Relaxed structures from a DFT study of an As vacancy near the interface of Al2O3 on As-terminated GaAs(001)

They can include metastable forms and reference structures, such as a clean host or a free molecule. Learned potentials proposed many of the starting structures, and made any amorphous part.

A periodic cell (Al56As55Ga48H4O78, charge -2, net moment 1 μB), relaxed in HSE06:
241
Lattice="11.3358 0 0 0 11.3358 0 -0.0883 -0.3394 31.3893" pbc="T T T"
As 9.687 3.445 0.075
As 3.626 3.545 0.296
As 1.096 6.515 0.272
As 7.531 7.25 0.323
As 1.074 0.498 0.436
H 0.031 5.461 0.521
As 10.276 10.075 0.522
As 4.92 10.146 0.752
As 6.587 0.598 0.927
Ga 8.576 5.241 1.424
Ga 11.287 2.505 1.636
Ga 2.682 5.287 1.746
Ga 11.307 8.129 1.747
Ga 5.408 2.697 1.767
Ga 5.924 8.152 1.907
Ga 2.86 11.07 1.9
Ga 8.592 10.934 2.077
As 7.098 3.958 3.053
As 4.254 6.714 3.093
As 9.868 6.656 3.118
As 1.469 9.496 3.191
As 4.201 1.194 3.329
As 9.964 1.184 3.295
As 1.351 3.855 3.281
As 7.165 9.537 3.474
Ga 8.461 2.578 4.65
Ga 5.662 5.297 4.579
Ga 2.852 8.075 4.602
Ga 0.053 10.987 4.594
Ga 11.204 5.275 4.674
Ga 8.585 8.019 4.713
Ga 5.643 11.051 4.696
Ga 2.853 2.569 4.811
As 1.441 6.645 6.016
As 10.017 9.51 6.014
As 4.183 9.6 6.012
As 1.372 1.094 6.086
As 7.119 1.083 6.072
As 7.03 6.715 6.067
As 4.466 3.861 6.228
As 9.673 4.014 6.244
Ga 11.232 2.519 7.447
Ga 0.065 8.099 7.436
Ga 5.621 8.21 7.399
Ga 8.559 10.926 7.383
Ga 2.892 5.283 7.462
Ga 2.8 11.003 7.473
Ga 6.054 2.428 7.866
Ga 8.089 5.392 7.878
As 9.866 1.051 8.85
As 4.277 6.762 8.844
As 7.087 9.573 8.844
As 4.258 1.053 8.872
As 1.397 3.889 8.856
As 9.909 6.772 8.856
As 1.415 9.541 8.873
Ga 6.124 5.416 9.848
Ga 8.026 2.406 9.861
Ga 2.888 2.525 10.271
Ga 11.239 5.268 10.251
Ga 2.819 8.113 10.298
Ga 8.546 8.203 10.285
Ga -0.013 10.982 10.268
Ga 5.64 10.961 10.288
As 9.632 3.84 11.474
As 4.461 4.036 11.456
As 1.416 1.076 11.639
As 7.072 1.036 11.702
As 1.374 6.661 11.667
As 7.13 6.768 11.684
As 4.212 9.568 11.691
As 9.917 9.596 11.734
Ga 11.155 2.466 12.87
Ga 5.688 2.584 12.997
Ga 2.911 5.282 13
Ga 5.696 8.201 13.039
Ga 8.465 5.293 13.13
Ga 11.283 8.066 13.078
Ga 2.825 11.018 13.108
Ga 8.507 10.997 13.181
As 1.356 3.778 14.284
As 4.27 1.209 14.429
As 1.381 9.495 14.438
As 9.956 1.114 14.518
As 4.31 6.789 14.453
As 7.043 3.879 14.629
As 9.896 6.708 14.608
As 7.038 9.549 14.587
Ga 11.257 5.042 15.816
Ga 2.758 2.494 15.887
Ga 2.847 8.169 15.86
Ga 0.105 10.978 15.879
Ga 5.664 11.155 15.874
Ga 5.494 5.282 15.975
Ga 8.538 2.452 16.056
Ga 8.534 8.214 16.082
As 1.941 6.058 16.952
As 3.69 10.219 17.12
As 9.557 10.154 17.127
As 1.857 0.619 17.363
As 3.676 4.323 17.365
As 7.043 1.032 17.545
As 10.156 3.615 17.46
As 7.049 6.668 17.497
H 5.948 2.117 17.733
H 1.471 6.302 18.371
Al 8.718 5.207 18.577
Al 10.021 9.844 19.401
Al 4.215 10.265 19.474
O 9.727 6.112 19.711
Al 6.374 7.388 19.709
O 10.874 8.336 19.962
O 5.035 8.726 19.994
O 5.283 0.288 20.092
O 8.196 4.32 20.143
O 8.395 10.134 20.118
O 2.208 7.479 20.25
O 2.551 10.302 20.173
Al 7.259 0.133 20.26
O 2.708 1.983 20.288
Al 1.463 0.566 20.434
O 5.467 3.249 20.438
Al 1.163 9.073 20.402
O 0.047 10.653 20.418
O 5.102 6.259 20.462
O 8.247 1.6 20.577
Al 4.427 1.793 20.585
O 0.243 1.959 20.629
O 0.344 4.628 20.65
Al 3.919 7.56 20.708
Al 7.24 3.069 20.82
O 2.829 4.671 20.831
Al 1.539 5.9 20.818
O 7.717 7.75 20.791
Al 9.872 4.761 20.939
Al 9.568 7.424 20.925
Al 1.516 3.259 20.973
Al 4.579 4.698 21.151
Al 9.969 1.658 21.307
Al 7.85 9.244 21.855
O 9.678 3.269 22.081
O 9.58 8.901 22.148
O 7.194 10.923 22.111
O 9.716 6.058 22.189
O 1.038 9.048 22.177
O 1.761 0.624 22.305
O 4.388 1.708 22.356
O 3.747 7.736 22.442
Al 10.906 10.116 22.4
O 10.133 0.397 22.509
O 1.321 6.363 22.534
O 7 2.92 22.598
O 1.456 3.44 22.92
O 4.836 4.536 22.866
Al 3.395 0.402 23.04
Al 2.056 7.916 23.03
O 4.13 10.255 22.953
O 6.66 8.532 23.17
Al 4.92 8.822 23.279
Al 8.555 3.067 23.433
Al 5.44 2.617 23.453
Al 1.325 1.793 23.605
Al 7.505 0.225 23.746
Al 1.295 5.061 23.739
Al 9.526 5.94 23.921
O 8.627 1.547 24.232
O 11.175 10.31 24.204
O 6.006 0.943 24.36
O 8.475 4.517 24.377
O 2.734 1.138 24.512
O 8.747 7.403 24.466
Al 10.03 0.4 24.571
O -0.049 1.774 24.647
Al 4.59 5.061 24.607
O 2.75 5.604 24.611
O 8.637 10.415 24.569
O 11.085 5.378 24.671
O 2.039 8.486 24.68
Al 6.724 7.679 24.826
O 4.909 8.256 24.945
O 4.955 3.329 24.957
O 6.276 5.947 25.024
Al 9.106 8.894 25.363
Al 0.757 9.515 25.423
Al 3.46 9.022 25.823
Al 7.489 4.909 25.851
Al 5.598 0.382 26
O 4.24 10.611 25.953
Al 2.846 0.558 26.21
O 7.555 8.52 26.267
O 10.712 8.757 26.32
Al -0.047 1.968 26.447
Al 2.73 6.034 26.416
O 1.913 10.347 26.384
O 10.282 0.487 26.528
O 4.153 5.047 26.484
Al 10.811 5.123 26.529
O 8.974 5.628 26.618
Al 4.733 3.396 26.742
O 4.454 1.533 26.831
O 1.694 1.885 26.813
O 6.972 0.074 26.923
O 10.587 3.465 26.956
O 6.555 3.841 26.962
O 1.132 5.613 26.972
O 3.158 7.694 26.976
Al 7.69 8.386 27.996
Al 11.092 8.694 28.162
Al 10.306 0.284 28.315
O 3.757 3.163 28.422
Al 8.818 5.656 28.404
O 7.397 6.723 28.492
Al 6.927 0.133 28.641
Al 1.724 2.359 28.563
O 10.543 5.514 28.641
O 9.37 8.602 28.628
Al 4.443 1.407 28.748
O 11.187 1.764 28.689
Al 6.805 3.578 28.741
O 1.032 7.625 28.697
O 0.204 10.344 28.7
Al 2.959 7.719 28.779
O 8.471 4.026 28.897
Al 1.041 5.743 28.934
O 5.134 -0.225 29.001
O 2.671 0.886 29.002
O 6.23 1.938 28.977
O 8.76 -0.025 29.114
Al 10.537 3.529 29.105
O 1.054 3.888 29.136
O 2.905 5.898 29.052
O 7.032 9.511 29.194
O 4.826 7.776 29.305
O 5.648 4.851 29.381
O 2.958 9.437 29.39
Al 1.776 10.767 29.609
Al 3.895 4.493 29.653
Al 4.794 9.542 29.746
Al 6.088 6.555 29.769
Al 8.703 9.686 30.025
H 6.899 0.415 30.862

A periodic cell (Al56As55Ga48H4O78, charge -2, net moment 1 μB), relaxed in HSE06:
241
Lattice="11.3358 0 0 0 11.3358 0 -0.0883 -0.3394 31.3893" pbc="T T T"
As 9.587 3.498 0.033
As 3.602 3.545 0.266
As 1.077 6.53 0.25
As 7.527 7.366 0.317
As 0.834 0.428 0.389
H 0.006 5.48 0.495
As 10.302 10.062 0.571
As 4.832 10.181 0.749
As 6.529 0.609 0.921
Ga 8.544 5.315 1.422
Ga 11.104 2.57 1.656
Ga 2.662 5.291 1.709
Ga 5.351 2.709 1.779
Ga 0.009 8.083 1.812
Ga 5.871 8.209 1.909
Ga 2.725 11.044 1.905
Ga 8.54 10.975 2.108
As 7.051 3.994 3.022
As 9.81 6.706 3.133
As 4.209 6.753 3.053
As 1.249 3.886 3.176
As 4.092 1.193 3.294
As 9.889 1.206 3.33
As 1.405 9.504 3.254
As 7.106 9.588 3.486
Ga 5.619 5.342 4.541
Ga 11.192 5.311 4.64
Ga 2.84 8.087 4.633
Ga 2.656 2.563 4.695
Ga 8.366 2.609 4.673
Ga 8.516 8.073 4.746
Ga 11.299 10.997 4.657
Ga 5.578 11.105 4.741
As 4.168 3.952 5.989
As 1.364 6.704 6.015
As 4.184 9.574 6.05
As 1.326 1.076 6.104
As 7.012 6.703 6.061
As 9.9 9.585 6.085
As 6.971 1.218 6.153
As 9.742 3.996 6.162
Ga 11.228 2.522 7.492
Ga 2.829 5.372 7.48
Ga 5.582 8.123 7.476
Ga 0.007 8.155 7.464
Ga 2.76 10.962 7.497
Ga 8.426 11.026 7.479
Ga 5.517 2.657 7.641
Ga 8.301 5.364 7.735
As 4.176 1.03 8.877
As 9.814 1.12 8.925
As 1.412 3.879 8.87
As 4.42 6.537 8.92
As 9.927 6.786 8.888
As 1.42 9.499 8.909
As 7.064 9.531 8.874
Ga 6.514 4.324 9.242
Ga -0.017 5.305 10.264
Ga 2.935 8.024 10.269
Ga 11.295 10.946 10.297
Ga 5.664 10.988 10.27
Ga 2.869 2.5 10.355
Ga 8.369 2.583 10.373
Ga 8.456 8.089 10.366
As 4.477 4.003 11.463
As 7.009 6.516 11.557
As 1.412 1.011 11.677
As 9.875 3.957 11.739
As 1.442 6.665 11.697
As 4.277 9.54 11.683
As 9.883 9.536 11.739
As 7.077 1.028 11.767
Ga 11.282 2.422 13.012
Ga 5.652 2.572 13.043
Ga 2.951 5.224 13.02
Ga 5.786 8.092 12.973
Ga -0.033 8.05 13.089
Ga 2.866 10.958 13.118
Ga 8.439 5.386 13.195
Ga 8.514 10.949 13.217
As 1.435 3.753 14.392
As 4.288 1.155 14.476
As 4.337 6.768 14.453
As 1.403 9.466 14.46
As 9.967 1.079 14.556
As 7.051 9.48 14.59
As 7.063 3.859 14.654
As 9.942 6.707 14.668
Ga 11.282 5.012 15.868
Ga 2.869 8.121 15.869
Ga 0.126 10.95 15.902
Ga 5.685 11.081 15.887
Ga 2.826 2.461 15.969
Ga 5.514 5.265 15.98
Ga 8.549 2.434 16.081
Ga 8.565 8.205 16.105
As 1.983 6.014 17.001
As 3.702 10.167 17.141
As 9.568 10.153 17.144
As 1.879 0.576 17.405
As 3.742 4.306 17.426
As 10.156 3.592 17.503
As 7.06 6.67 17.502
As 7.058 0.982 17.561
H 5.947 2.05 17.764
H 1.513 6.265 18.424
Al 8.722 5.214 18.577
Al 10.048 9.837 19.401
Al 4.239 10.255 19.479
O 9.741 6.12 19.705
Al 6.405 7.387 19.713
O 10.907 8.333 19.973
O 5.071 8.728 20.017
O 5.293 0.284 20.091
O 8.427 10.135 20.129
Al 7.283 0.138 20.212
O 8.199 4.338 20.155
O 2.581 10.302 20.189
O 2.728 1.996 20.276
O 2.24 7.494 20.253
Al 1.485 0.572 20.386
O 5.484 3.244 20.43
Al 1.196 9.078 20.402
O 0.067 10.653 20.424
O 5.13 6.257 20.466
O 8.268 1.606 20.564
Al 4.444 1.79 20.569
O 0.263 1.963 20.61
O 0.359 4.634 20.637
Al 3.951 7.557 20.708
Al 7.255 3.069 20.806
O 2.843 4.681 20.82
Al 1.553 5.911 20.787
O 7.744 7.754 20.798
Al 1.533 3.267 20.945
Al 9.888 4.765 20.923
Al 9.59 7.428 20.925
Al 4.594 4.694 21.129
Al 9.988 1.666 21.283
Al 7.878 9.262 21.838
O 9.699 3.273 22.07
O 7.205 10.934 22.098
O 9.737 6.059 22.182
O 9.605 8.909 22.154
O 1.065 9.057 22.178
O 1.774 0.628 22.28
O 4.403 1.701 22.345
O 3.775 7.73 22.444
Al 10.935 10.131 22.372
O 10.151 0.413 22.5
O 1.334 6.371 22.511
O 7.012 2.917 22.587
O 1.473 3.448 22.897
O 4.846 4.523 22.852
Al 3.4 0.402 23.019
Al 2.08 7.917 23.012
O 4.124 10.248 22.995
O 6.684 8.544 23.17
Al 4.945 8.823 23.272
Al 5.448 2.623 23.434
Al 8.568 3.07 23.411
Al 1.339 1.8 23.566
Al 7.513 0.236 23.726
Al 1.305 5.066 23.704
Al 9.535 5.939 23.906
O 8.638 1.556 24.221
O 11.198 10.331 24.184
O 6.021 0.946 24.362
O 8.485 4.515 24.365
Al 10.046 0.415 24.524
O 2.738 1.146 24.494
O 8.752 7.4 24.46
O -0.033 1.797 24.614
Al 4.599 5.06 24.585
O 2.758 5.605 24.587
O 8.653 10.43 24.555
O 11.097 5.379 24.656
O 2.057 8.479 24.67
Al 6.745 7.681 24.815
O 4.967 3.329 24.948
O 4.933 8.256 24.942
O 6.284 5.947 25.012
Al 9.118 8.904 25.329
Al 0.778 9.521 25.389
Al 7.492 4.904 25.831
Al 3.482 9.022 25.799
Al 5.61 0.385 25.996
O 4.251 10.612 25.957
Al 2.856 0.557 26.181
O 7.579 8.535 26.26
O 10.727 8.762 26.286
Al -0.024 1.988 26.395
Al 2.734 6.044 26.377
O 1.919 10.351 26.37
O 10.299 0.522 26.505
O 4.151 5.05 26.47
Al 10.822 5.13 26.503
O 8.98 5.628 26.598
Al 4.734 3.399 26.727
O 4.453 1.532 26.831
O 1.702 1.872 26.822
O 6.978 0.079 26.937
O 10.613 3.472 26.953
O 6.55 3.853 26.961
O 1.142 5.622 26.958
O 3.169 7.696 26.958
Al 7.715 8.423 27.988
Al 11.112 8.704 28.107
Al 10.322 0.325 28.277
O 3.772 3.175 28.413
Al 8.822 5.67 28.376
O 7.418 6.76 28.486
Al 1.709 2.365 28.568
O 10.546 5.529 28.623
O 9.405 8.624 28.617
Al 6.931 0.144 28.652
Al 4.439 1.418 28.748
O 11.197 1.784 28.718
Al 6.799 3.595 28.739
O 1.038 7.637 28.667
O 0.195 10.358 28.657
Al 2.958 7.728 28.752
O 8.466 4.046 28.869
Al 1.045 5.756 28.906
O 5.129 -0.222 28.997
O 6.227 1.95 28.983
O 8.796 0.026 29.111
O 2.655 0.907 29.068
Al 10.54 3.549 29.084
O 1.058 3.908 29.131
O 2.909 5.916 29.061
O 7.106 9.556 29.209
O 4.829 7.818 29.287
O 5.658 4.889 29.398
O 2.925 9.447 29.374
Al 3.9 4.507 29.639
Al 1.737 10.767 29.582
Al 6.102 6.603 29.75
Al 4.733 9.571 29.754
Al 8.786 9.742 29.972
H 6.825 0.43 30.851

A periodic cell (Al112As111Ga96H8O156, charge +3), relaxed in HSE06:
483
Lattice="11.3358 11.3358 0 -11.3358 11.3358 0 -0.0883 -0.3394 31.3893" pbc="T T T"
As -1.708 3.485 0.031
As -1.7 14.815 0.029
As 1.12 6.54 0.261
As -3.797 7.337 0.308
As -7.731 14.879 0.264
As 3.614 14.875 0.269
As 1.122 17.869 0.26
As -3.798 18.676 0.304
As -10.471 11.751 0.372
As 0.869 11.751 0.378
H 0.05 5.484 0.507
H 0.055 16.813 0.513
As -1.017 21.375 0.549
As -1.013 10.04 0.55
As -6.477 10.164 0.729
As 4.859 10.164 0.734
As -4.776 11.936 0.907
As 6.56 11.939 0.913
Ga -2.737 16.649 1.345
Ga -2.758 5.301 1.375
Ga -0.177 2.532 1.604
Ga -0.156 13.876 1.602
Ga 2.704 5.299 1.682
Ga -5.973 14.019 1.713
Ga 5.377 14.035 1.734
Ga 2.72 16.641 1.681
Ga 0.037 8.085 1.797
Ga 0.044 19.425 1.785
Ga -5.443 8.189 1.862
Ga 5.897 8.193 1.863
Ga -8.582 11.029 1.857
Ga 2.758 11.036 1.871
Ga -2.76 10.963 2.057
Ga 8.574 10.963 2.062
As -4.265 15.327 2.947
As 4.229 6.768 3.045
As 7.072 15.328 2.984
As 4.242 18.095 3.048
As 1.305 3.882 3.136
As -1.497 6.699 3.111
As 1.343 15.199 3.138
As -1.491 18.03 3.104
As 1.441 9.503 3.243
As 1.443 20.837 3.237
As -7.217 12.519 3.267
As -1.392 12.516 3.283
As 4.126 12.519 3.272
As 9.933 12.517 3.287
As -4.182 9.55 3.435
As 7.136 9.56 3.44
Ga -5.678 16.665 4.431
Ga -2.942 13.942 4.505
Ga -0.025 16.664 4.518
Ga 5.657 16.677 4.486
Ga -0.077 5.312 4.554
Ga 2.866 8.096 4.618
Ga -5.745 11.03 4.614
Ga 0.004 10.988 4.623
Ga 5.605 11.068 4.65
Ga -8.67 13.877 4.641
Ga 8.401 13.932 4.559
Ga 2.873 19.43 4.601
Ga -0.001 22.323 4.606
Ga -2.785 8.053 4.71
Ga 2.724 13.897 4.68
Ga -2.767 19.42 4.681
As -1.493 3.946 6.024
As -4.303 6.694 6.04
As 1.389 6.705 5.996
As -7.116 9.578 6.035
As 4.212 9.588 6.033
As -4.238 12.451 5.999
As 7.047 12.482 6.021
As -1.449 15.231 5.995
As -7.153 15.345 5.959
As 4.236 15.304 5.992
As 1.405 18.039 5.998
As -4.356 18.054 6.027
As -1.393 9.561 6.051
As -9.976 12.406 6.079
As 1.379 12.405 6.075
As -1.398 20.907 6.054
Ga -6.024 13.577 7.115
Ga -2.566 16.973 7.172
Ga -0.097 2.494 7.436
Ga 0.01 8.134 7.45
Ga -5.696 8.153 7.436
Ga -2.865 10.954 7.444
Ga 8.484 11.035 7.413
Ga 5.628 13.885 7.437
Ga 2.836 16.681 7.448
Ga 0.058 19.516 7.421
Ga -2.886 5.318 7.484
Ga 2.751 5.324 7.475
Ga 5.654 8.233 7.464
Ga -8.552 10.971 7.458
Ga 2.817 11.004 7.487
Ga -0.012 13.845 7.468
As 4.187 6.804 8.838
As -1.426 12.384 8.85
As 1.337 3.905 8.864
As -1.44 6.752 8.857
As -4.267 9.556 8.863
As 1.398 9.557 8.87
As 7.064 9.635 8.861
As -7.121 12.419 8.903
As 4.24 12.447 8.862
As 9.866 12.423 8.888
As 1.417 15.243 8.863
As 7.038 15.25 8.896
As -1.396 18.138 8.902
As 4.226 18.106 8.88
As 1.402 20.902 8.903
Ga -0.066 5.332 10.302
Ga -2.843 8.144 10.302
Ga -0.01 10.933 10.316
Ga -5.653 10.982 10.276
Ga 5.658 11.062 10.304
Ga 2.827 13.832 10.31
Ga 8.449 13.839 10.317
Ga -8.587 13.851 10.28
Ga 0.016 16.652 10.272
Ga 5.649 16.697 10.299
Ga 2.819 19.498 10.324
Ga -2.864 19.567 10.274
Ga -0.05 22.316 10.284
Ga 2.777 8.198 10.354
Ga 5.341 5.686 10.611
Ga -2.562 13.525 10.629
As -1.509 3.961 11.722
As -4.251 6.744 11.732
As 1.378 6.714 11.721
As -7.1 9.623 11.695
As -1.469 9.562 11.739
As 4.232 9.638 11.695
As -9.953 12.385 11.679
As 1.393 12.386 11.678
As -7.128 15.245 11.723
As -1.486 15.349 11.731
As 4.234 15.292 11.703
As 1.388 18.06 11.721
As -1.468 20.921 11.738
As -4.291 12.37 11.8
As 7.083 12.421 11.765
As -4.208 18.128 11.758
Ga -0.098 2.466 13.02
Ga -0.067 13.785 13.046
Ga -0.079 8.091 13.135
Ga -5.646 8.227 13.081
Ga 5.67 8.279 13.118
Ga -8.508 11.025 13.143
Ga 5.686 13.922 13.121
Ga -0.079 19.439 13.115
Ga 2.777 5.339 13.206
Ga 2.827 11.029 13.166
Ga 8.487 11.002 13.232
Ga -5.635 13.928 13.166
Ga 2.813 16.66 13.167
Ga -2.899 5.341 13.263
Ga -2.827 10.939 13.276
Ga -2.909 16.676 13.316
As 1.352 3.774 14.445
As 1.364 15.13 14.44
As 4.297 6.828 14.501
As 1.376 9.51 14.463
As -7.091 12.538 14.491
As 4.249 12.547 14.493
As 4.296 18.161 14.492
As 1.376 20.851 14.453
As -4.313 9.535 14.646
As 7.043 9.572 14.646
As -1.384 12.43 14.56
As 9.952 12.439 14.555
As -1.441 6.742 14.678
As -4.3 15.237 14.73
As 7.034 15.237 14.697
As -1.432 18.091 14.677
Ga -0.12 5.052 15.914
Ga 2.829 8.197 15.917
Ga 0.11 10.966 15.938
Ga -5.679 11.152 15.92
Ga 5.652 11.167 15.926
Ga -0.114 16.389 15.914
Ga 2.835 19.533 15.899
Ga 0.108 22.316 15.92
Ga -8.547 13.847 16.01
Ga 2.788 13.843 16.007
Ga 5.49 16.668 16.034
Ga -2.791 13.757 16.125
Ga 8.531 13.778 16.104
Ga -5.851 16.683 16.058
Ga -2.796 8.229 16.165
Ga -2.8 19.578 16.161
As 1.922 6.09 16.984
As 1.922 17.432 16.978
As -7.648 10.219 17.148
As -1.8 10.195 17.158
As 3.688 10.22 17.154
As 9.546 10.194 17.155
As 3.672 4.386 17.439
As -9.466 11.943 17.395
As 1.868 11.944 17.403
As 3.669 15.724 17.428
As -1.193 3.588 17.507
As -4.276 6.677 17.518
As -1.189 14.931 17.509
As -4.271 18.021 17.521
As -4.309 12.376 17.556
As 7.031 12.384 17.559
H -5.396 13.469 17.72
H 5.943 13.473 17.734
H 1.468 6.378 18.392
H 1.465 17.719 18.386
Al -2.626 5.198 18.597
Al -2.627 16.534 18.6
Al -1.315 9.846 19.429
Al -1.313 21.18 19.428
Al -7.105 10.251 19.507
Al 4.23 10.252 19.512
O -1.595 6.105 19.697
Al -4.951 7.383 19.736
Al 6.383 7.386 19.74
O -1.596 17.441 19.698
O -0.452 8.332 19.944
O -0.451 19.667 19.945
O -6.289 8.712 19.999
O 5.047 8.713 20.002
O -3.142 4.323 20.147
O -2.948 10.125 20.122
O 8.39 10.124 20.12
O -6.029 11.612 20.094
O 5.306 11.612 20.096
O -3.143 15.658 20.146
O 2.219 7.47 20.24
O -8.776 10.294 20.168
O 2.559 10.294 20.172
O 2.22 18.806 20.239
Al -4.076 11.452 20.325
Al 7.262 11.454 20.316
O -8.612 13.307 20.268
O 2.724 13.307 20.269
Al 1.174 9.061 20.399
O 0.055 10.647 20.421
Al -9.859 11.892 20.436
Al 1.476 11.893 20.435
O -5.859 14.572 20.424
O 5.476 14.573 20.424
Al 1.175 20.396 20.398
O 0.056 21.982 20.419
O -6.217 6.246 20.457
O 5.118 6.246 20.457
O 0.258 1.949 20.614
O 0.359 4.62 20.627
O -3.085 12.926 20.567
O 8.253 12.927 20.567
Al -6.896 13.119 20.584
Al 4.44 13.119 20.584
O 0.257 13.286 20.614
O 0.359 15.956 20.627
Al -7.407 7.538 20.706
Al 3.928 7.538 20.708
O 2.843 4.666 20.816
Al 1.55 5.892 20.812
O -3.597 7.737 20.794
O 7.739 7.738 20.795
Al -4.089 14.397 20.817
Al 7.248 14.397 20.816
O 2.843 16.002 20.817
Al 1.551 17.227 20.812
Al 1.532 3.252 20.949
Al -1.446 4.752 20.929
Al -1.748 7.415 20.917
Al -1.446 16.088 20.931
Al -1.747 18.752 20.919
Al 1.532 14.588 20.95
Al 4.592 4.684 21.143
Al 4.593 16.02 21.144
Al -1.353 1.654 21.293
Al -1.353 12.989 21.294
Al -3.468 9.224 21.869
Al 7.869 9.226 21.868
O -1.646 3.263 22.066
O -1.734 8.896 22.142
O -4.131 10.907 22.13
O 7.206 10.909 22.126
O -1.647 14.598 22.065
O -1.733 20.232 22.142
O -1.598 6.051 22.173
O 1.052 9.038 22.171
O -1.597 17.387 22.174
O 1.054 20.375 22.17
O -9.556 11.942 22.29
O 1.778 11.943 22.291
O -7.574 7.714 22.438
O 3.762 7.714 22.44
Al -0.408 10.114 22.39
O -6.936 13.027 22.35
O 4.399 13.028 22.351
Al -0.407 21.45 22.389
O 1.329 6.358 22.522
O -1.193 11.732 22.502
O 10.145 11.731 22.501
O 1.328 17.694 22.521
O -4.326 14.238 22.59
O 7.01 14.238 22.59
O 1.48 3.431 22.89
O -7.189 10.234 22.943
O 4.145 10.236 22.943
O 1.478 14.767 22.891
O -6.486 15.85 22.857
O 4.851 15.85 22.857
Al 2.071 7.907 23.02
Al -7.924 11.717 23.03
Al 3.411 11.718 23.03
Al 2.072 19.242 23.019
O -4.656 8.513 23.168
O 6.679 8.515 23.167
Al -6.397 8.801 23.269
Al 4.938 8.803 23.27
Al -2.769 3.056 23.416
Al -5.887 13.943 23.442
Al 5.449 13.943 23.441
Al -2.77 14.391 23.417
Al 1.347 1.787 23.571
Al 1.346 13.123 23.572
Al 1.313 5.044 23.705
Al 1.313 16.38 23.706
Al -3.819 11.556 23.757
Al 7.517 11.557 23.754
Al -1.801 5.927 23.896
Al -1.801 17.262 23.897
O -0.131 10.323 24.191
O -2.696 12.879 24.231
O 8.641 12.879 24.229
O -0.131 21.659 24.19
O -2.845 4.504 24.365
O -5.321 12.268 24.36
O 6.016 12.267 24.36
O -2.846 15.84 24.363
O -2.579 7.384 24.459
Al -1.287 11.739 24.531
Al 10.049 11.739 24.528
O -8.594 12.461 24.498
O 2.741 12.461 24.499
O -2.58 18.72 24.457
O -0.031 1.792 24.609
Al 4.605 5.047 24.59
O -0.238 5.35 24.643
O 2.763 5.59 24.587
O -2.675 10.41 24.562
O 8.661 10.411 24.56
O -0.032 13.128 24.611
Al 4.606 16.383 24.59
O -0.238 16.686 24.645
O 2.764 16.926 24.586
O 2.063 8.481 24.673
O 2.063 19.816 24.671
Al -4.594 7.66 24.819
Al 6.742 7.661 24.817
O -6.405 8.237 24.939
O 4.931 8.239 24.939
O -5.05 5.93 25.022
O -6.368 14.652 24.95
O 4.968 14.651 24.95
O -5.051 17.266 25.02
Al -2.215 8.883 25.335
Al -2.215 20.219 25.333
Al 0.782 9.516 25.398
Al 0.782 20.851 25.397
Al -3.837 4.888 25.831
Al -7.849 8.996 25.802
Al 3.487 8.997 25.802
Al -3.839 16.224 25.828
O -7.091 10.592 25.945
O 4.245 10.593 25.945
Al -5.729 11.696 25.988
Al 5.608 11.697 25.989
Al -8.481 11.87 26.18
Al 2.855 11.871 26.181
O -3.756 8.509 26.262
O 7.58 8.51 26.261
O -0.605 8.747 26.289
O -0.604 20.081 26.287
Al -0.012 1.976 26.383
Al 2.736 6.026 26.369
O -9.423 10.337 26.398
O 1.913 10.338 26.4
Al -0.012 13.311 26.386
Al 2.736 17.361 26.368
O 4.148 5.03 26.481
Al -0.511 5.104 26.465
O -1.028 11.85 26.508
O 10.308 11.851 26.506
Al -0.511 16.442 26.47
O 4.149 16.364 26.482
O -2.337 5.602 26.604
O -2.34 16.937 26.601
Al -6.597 14.717 26.721
Al 4.74 14.716 26.721
O 1.708 1.855 26.822
O -6.876 12.846 26.83
O 4.46 12.846 26.832
O 1.71 13.193 26.822
O 1.135 5.609 26.949
O -4.354 11.386 26.918
O 6.981 11.384 26.92
O 1.137 16.944 26.949
O -0.703 3.457 26.975
O 3.17 7.675 26.961
O -0.704 14.792 26.977
O -4.777 15.171 26.961
O 6.559 15.17 26.962
O 3.17 19.01 26.96
Al -3.614 8.392 27.985
Al 7.722 8.393 27.984
Al -0.216 8.682 28.1
Al -0.215 20.018 28.099
Al -1.002 11.65 28.273
Al 10.333 11.651 28.271
Al -2.496 5.637 28.378
O -7.553 14.482 28.417
O 3.775 14.481 28.419
Al -2.498 16.973 28.375
O -3.899 6.729 28.495
O -3.9 18.066 28.494
Al 1.72 2.346 28.562
O -1.922 8.599 28.619
Al -4.391 11.465 28.627
Al 6.943 11.464 28.63
Al 1.729 13.687 28.561
O -1.922 19.935 28.617
O -0.125 1.764 28.74
O -0.781 5.5 28.669
O 1.041 7.614 28.675
O 0.194 10.336 28.671
Al -6.882 12.727 28.725
Al 4.454 12.727 28.728
O -0.123 13.1 28.738
Al -4.522 14.902 28.726
Al 6.814 14.902 28.728
O -0.781 16.837 28.66
O 1.042 18.95 28.675
O 0.194 21.672 28.668
Al 2.958 7.705 28.751
Al 2.959 19.04 28.75
O -2.854 4.013 28.881
Al 1.051 5.731 28.868
O -2.855 15.35 28.883
Al 1.052 17.068 28.867
Al -0.775 3.537 29.044
O -6.188 11.093 28.994
O 5.147 11.092 28.997
O -5.093 13.258 28.983
O 6.241 13.258 28.983
Al -0.772 14.87 29.035
O 1.08 3.891 29.135
O 2.91 5.896 29.065
O -2.532 11.348 29.108
O 8.803 11.349 29.106
O -8.665 12.227 29.071
O 2.672 12.226 29.072
O 1.079 15.228 29.134
O 2.911 17.232 29.067
O -4.221 9.528 29.215
O 7.116 9.527 29.215
O -6.493 7.787 29.29
O 4.842 7.787 29.292
O -8.392 9.424 29.374
O 2.943 9.424 29.377
O -5.668 16.194 29.405
O 5.667 16.193 29.404
Al -9.579 10.744 29.536
Al 1.756 10.746 29.538
Al 3.907 4.491 29.608
Al 3.907 15.826 29.613
Al -5.226 6.569 29.73
Al 6.109 6.57 29.727
Al -6.577 9.541 29.722
Al 4.757 9.542 29.727
Al -2.534 9.728 29.94
Al 8.803 9.729 29.938
H -4.495 11.785 30.845
H 6.852 11.767 30.851
